First-principles data

Task: estimate the N12 result for InGaAlSb3 (space group #156).
Answer: mean atomic volume 30.6 Å^3/atom

Task: estimate the DFT (r2SCAN) result for VW (space group Pm-3m).
Answer: ΔH_f -0.08 eV/atom

Task: estimate the MACE-MPA-0 (machine-learned potential) result for Ba10CaLa (space group #139) (+1% biaxial strain parallel to (100)).
Answer: energy relative to the unstrained structure 0.871 meV atom⁻¹ and average in-plane stress (σ_xx + σ_yy)/2 (tensile > 0) 0.239 GPa

Q: What does WC give for Rb2AuLiSe2 (space group C2/m)?
A: The conduction-band effective mass is 0.40 m0.

Task: estimate the DFT (LDA) result for In4P2NSb (space group P3m1).
Answer: lowest q = 0 optical phonon frequency ν_opt (minus sign if imaginary) 29.68 cm^-1

Q: What does MACE-MPA-0 (machine-learned potential) give for SrO2 (space group Cmcm) (remark: doubtful: it relaxed to a cell whose proportions differ from the given one's by over 8%)?
A: The E − E(C2/c) is -1.79 meV atom⁻¹.

Task: estimate the BEEF-vdW result for LaCd2 (space group P6/mmm).
Answer: ΔH_f -0.37 eV/atom

Task: estimate the DFT (r2SCAN) result for HfNiZn2 (space group #216) (same cell size and shape as HfPdZn2).
Answer: DOS within ~0.2 eV of E_F 0.464 states/eV per atom, avg. Fermi velocity v_F 4.128 10⁵ m/s and largest local spin magnetic moment μ_spin 0.000 μ_B

Q: What does DFT (LDA) give for Al5Ni (space group #123)?
A: The calculated energy gap is 0.00 eV.

Task: estimate the DFT (PBEsol) result for TaPtAl (space group #216).
Answer: elastic stiffness c44 101.1 GPa, Hill-averaged Poisson ratio 0.305, polycrystalline longitudinal sound velocity 4.939 km s⁻¹, polycrystalline shear wave velocity 2.614 km s⁻¹ and Debye temperature from elastic wave velocities 331.4 K

Task: estimate the hybrid DFT (HSE06) result for BiSeO (space group I4/mmm).
Answer: calculated energy gap 1.08 eV

Task: estimate the hybrid DFT (HSE06) result for ordered ZnS0.5Se0.25Te0.25 (space group #8).
Answer: calculated energy gap 2.02 eV

Task: estimate the PBEsol+SOC result for CaRh2O6 (space group #162).
Answer: DOS within ~0.2 eV of E_F 0.811 states/eV per atom, largest local spin magnetic moment μ_spin 0.473 μ_B and magnitude of the largest atomic orbital magnetic moment 0.012 μ_B

Task: estimate the hybrid DFT (HSE06) result for Sc2Ga2AlAs5 (space group I-4m2).
Answer: mean atomic volume 25.2 Å^3/atom

Task: estimate the hybrid DFT (HSE06) result for La2ScCu (space group #99) (remark: doubtful).
Answer: DOS within ~0.2 eV of E_F 0.967 states/eV per atom

Task: estimate the r²SCAN-L result for WMo2AlC2 (space group P63/mmc).
Answer: DOS within ~0.4 eV of E_F 0.673 states/eV per atom

Q: What does MACE-MPA-0 (machine-learned potential) give for Pd7Sb (space group #225)?
A: The bulk modulus is 151 GPa.

Q: What does DFT (PBEsol) give for VPt (space group #123) (-2% biaxial strain parallel to (001))?
A: The DOS within ~0.2 eV of E_F is 0.660 states/eV per atom, the avg. Fermi velocity v_F is 4.932 10⁵ m/s, the energy relative to the unstrained structure is 19.84 meV atom⁻¹ and the average in-plane stress (σ_xx + σ_yy)/2 (tensile > 0) is -11.97 GPa.

Q: What does DFT (r2SCAN) give for Ba2TaSnO6 (space group #123)?
A: The lowest q = 0 optical phonon frequency ν_opt (minus sign if imaginary) is 64.15 cm^-1.

Task: estimate the DFT (r2SCAN) result for CsKScInCl6 (space group #146).
Answer: static dielectric constant κ 11.9

Q: What does DFT (r2SCAN) give for ordered Sc1.5In0.5YN3 (space group #47)?
A: The mean atomic volume is 12.8 Å^3/atom.

Task: estimate the DFT (PBEsol) result for LuTaN2O (space group Ima2).
Answer: static dielectric constant κ 106.8

Q: What does DD-r²SCANH give for LiCl3 (space group #166)?
A: The calculated lowest direct band-gap energy E_dir is 4.457 eV.

Q: What does DFT (LDA) give for GaGeSb (space group #166)?
A: The ΔH_f is -0.01 eV/atom.

Q: What does PBEsol+D3(BJ) give for NaBeAs (space group #187)?
A: The bulk modulus is 51 GPa.

Task: estimate the DFT (PBEsol) result for Rb2H2Te (space group #15) (+0.8% biaxial strain parallel to (100)).
Answer: mean atomic volume 30.0 Å^3/atom

Q: What does DFT (r2SCAN) give for Mg6BeSe3Te4 (space group #160)?
A: The calculated lowest direct band-gap energy E_dir is 2.455 eV.

Q: What does BEEF-vdW give for NiAl2 (space group #63)?
A: The mean atomic volume is 13.5 Å^3/atom.

Task: estimate the DFT (PBEsol) result for V5Pd (space group #65).
Answer: mean atomic volume 13.2 Å^3/atom

Q: What does DFT (PBEsol) give for BeZn3S2Se2 (space group #38)?
A: The mean atomic volume is 19.4 Å^3/atom.

Task: estimate the optB88-vdW result for RhPtO2 (space group #166).
Answer: DOS within ~0.4 eV of E_F 0.197 states/eV per atom

Q: What does hybrid DFT (HSE06) give for Zn3Se2Te (space group #44)?
A: The calculated lowest direct band-gap energy E_dir is 1.984 eV.